First-principles data

dissociation of adsorbed C2 into 2 C adatoms on Ru(0001) / rev-vdW-DF2 (remark: not checked against measurements) / surface reaction energy ΔE, each adsorbate in its own cell -0.74 eV
the reaction Al(CH3CH(CH2)CH3)3Cl* → Al(CH3CH(CH2)CH3)3* + Cl* on Al/Ni-terminated NiAl(110) / rev-vdW-DF2 (remark: this method puts whole depositions too far uphill) / surface reaction energy ΔE, each adsorbate in its own cell -0.06 eV
clean W(110), reaction WCl5 → WCl4* + Cl*, A = 1.13 nm² per cell / r2SCAN+rVV10 (remark: not checked against measurements) / ΔE, separated reactants → adsorbed products -6.26 eV
a-Al2O3 with 7.2 OH groups per nm² after chemisorption of Ru(PhEt)(Et-chd) at a surface O-H site to form O-Ru(PhEt)(Et-chd·H)*, reaction Ru(PhEt)(Et-chd·H)* + H2 → RuH(PhEt)* + Et-chd·H2, A = 1.11 nm² per cell / optB88-vdW//r2SCAN+rVV10 (remark: not checked against measurements; one patch of a glass that a learned potential made; the slab has a lower form) / ΔE, separated reactants → adsorbed products -1.03 eV / overall reaction energy, separated reactants to separated products -0.73 eV / reaction energy for desorption of the gaseous product 0.30 eV
MoO2(NH2)Cl* → MoO2Cl* + NH2* on the Mo/N-terminated β-Mo2N(001) surface / RPBE//rev-vdW-DF2 (remark: this method puts whole depositions too far uphill) / surface reaction energy ΔE, each adsorbate in its own cell 0.75 eV
clean amorphous HfO2 surface, etch step ClF3(g) → ClF (near the surface, with no covalent bond to it) + F (on 1 Hf) + F (on 1 O) (ClF3 breaking its Cl-F bond), surface area of 1.19 nm² per cell / HSE06-D3(BJ)//r2SCAN+rVV10 (remark: not checked against measurements; one patch of a glass that a learned potential made) / ΔE from the separated reactants to the product -2.48 eV
formation of SiBr* and an adsorbed hydrogen atom from SiHBr* on silicon-terminated C49-type TiSi2(021) (Miller indices for a < c < b) / RPBE//rev-vdW-DF2 (remark: not checked against measurements) / surface reaction energy ΔE, each adsorbate in its own cell -0.44 eV
reaction Al(C2H5)2(EtCp)* → Al(C2H5)2* + (EtCp)* on Al/Co-terminated CoAl(110) / optB88-vdW//rev-vdW-DF2 (remark: this method puts whole depositions too far uphill) / surface reaction energy ΔE, each adsorbate in its own cell 0.08 eV
a-SiO2 with a surface OH coverage of 4.1 per nm², reaction O-H* + HfCp2Cl2 → O-Hf(C5H5)Cl2* + CpH (HfCp2Cl2 = dichlorobis(cyclopentadienyl)hafnium) at a full inhibitor layer of (dimethylamino)trimethylsilane (bound by SiMe3(NMe2) + H* → SiC3H9* + C2H7N; 2.8 per nm²), A = 1.45 nm² per cell / rev-vdW-DF2//r2SCAN+rVV10 (remark: not checked against measurements; a spectator ligand has slipped on or left its metal; one patch of a glass that a learned potential made; the slab has a lower form) / ΔE, separated reactants → adsorbed products 3.06 eV
reaction Al(CH3CH(CH2)CH3)(Me-amd)* → Al(Me-amd)* + CH3CH(CH2)CH3* on Al-terminated RuAl(100), Me-amd: N,N'-dimethylacetamidinate / RPBE//rev-vdW-DF2 (remark: this method puts whole depositions too far uphill) / surface reaction energy ΔE, each adsorbate in its own cell 0.39 eV
the reaction SiF3* → SiF2* + F* on Mo(110) / optB88-vdW//rev-vdW-DF2 (remark: not checked against measurements) / surface reaction energy ΔE, each adsorbate in its own cell 0.28 eV
CH3OH(a) → CH3O(a) + H(a) on the Si-terminated (10-12) face of TaSi2 / optB88-vdW//rev-vdW-DF2 (remark: not checked against measurements) / surface reaction energy ΔE, each adsorbate in its own cell -1.15 eV